Simulation summary

At the HISS level, LuPo (P63/mmc) shows a DOS within ~0.2 eV of EF of 0.510 states/eV per atom.

At the HSE level, Li2CaPbCl6 (R3) (+3% strain applied along the [0001] axis) shows a computed bandgap of 5.4 eV.

According to LDA, Hf2TiCrN4 (Pmm2) (biaxially strained by +0.8% in the (100) plane) has a magnetic moment per atom of 0.2 μB/atom.

According to HSE, Al3AsSeS2 (Cm) has a computed bandgap of 0.0 eV.